Q: What does PBEsol give for an atomically thin sheet of Sn2TiZrS8 (remark: doubtful: it includes the strain energy of another functional's geometry)?
A: The mixing energy relative to isostructural TiSnS4 and ZrSnS4 sheets is 3.244 meV/atom.